Simulation summary

crystal & symmetry & case & theory & result \\
\hline
Gd$_{7}$HO$_{15}$Sc$_{8}$Sr & Cm, #8 & - & HSE06 hybrid DFT & calculated band gap 0.80 eV \\
Nb$_{5}$C$_{4}$H & I4/m, #87 & (001) facet & r2SCAN meta-GGA & adsorption energy of whole NH3 in r2SCAN -0.98 eV \\
palladium vanadium oxide Pd$_{2}$VO$_{6}$ & P4$_{2}$/mnm, #136 & - & r2SCAN meta-GGA & calculated band gap 0.08 eV \\
intermetallic LiTa$_{3}$Os$_{4}$ & P4/mmm, #123 & (112) facet & r2SCAN meta-GGA & work function 4.79 eV \\